Simulation summary

Formula	Symmetry	Case	Functional	Result
Sn<sub>4</sub>AuAg<sub>2</sub>	R-3m, rhombohedral	at 2.5 GPa	DFT (PBEsol)	volume 22.7 Å³ per atom
Zn<sub>8</sub>Co	P-62m, hexagonal	-	PET-OMat-S (machine-learned potential)	elastic constant C44 13.74 GPa; Poisson's ratio (Hill average) 0.370; longitudinal speed of sound in a polycrystal 3.748 km/s; transverse speed of sound in a polycrystal 1.704 km/s; elastic Debye temperature 235.0 K